First-principles data

freestanding HfO2 membrane with (011) faces and 8 cation layers, derived from the polar oIII polymorph (Pca2_1), 1 by 2 cell, polar axis c, positive face takes up 1 OH⁻ and negative face an equal number of H⁺ per 74 Å² cell; r2SCAN+rVV10 (remark: not checked against measurements; sensitive to the arrangement of H; the k-mesh can miss a band edge); ionisation potential at the positive polar surface 5.38 eV; ionization energy of the negative polar surface 5.90 eV; P+ surface electron affinity 2.32 eV; EA of the negatively polarized surface 2.84 eV; calculated VBM–CBM gap (counting any surface states) 3.06 eV
m-ZrO2 (100) slab in vacuum (P21/c, 6 cation layers), with 1 × (2 N in place of 3 O) per side per cell, in-plane cell area 28 Å²; one-shot HSE06 on r2SCAN+rVV10 orbitals and geometries (remark: not checked against measurements; the k-mesh can miss a band edge); average ionization potential of the two surfaces 6.21 eV; Eea averaged over the two sides 2.29 eV; calculated VBM–CBM gap (counting any surface states) 3.92 eV
freestanding Hf0.5Zr0.5O2 membrane with (100) faces and 4 cation layers, derived from the polar oIII polymorph (Pca2_1), polar c axis, layer-by-layer Hf/Zr ordering, 2 adsorbed H2O per face per 26 Å² surface unit cell; HSE06 on r2SCAN+rVV10 geometries (remark: not checked against measurements; sensitive to the arrangement of H; the k-mesh can miss a band edge); ionisation potential at the positive polar surface 6.90 eV; ionization energy of the negative polar surface 7.20 eV; P+ surface electron affinity 1.18 eV; EA of the negatively polarized surface 1.48 eV; calculated VBM–CBM gap (counting any surface states) 5.72 eV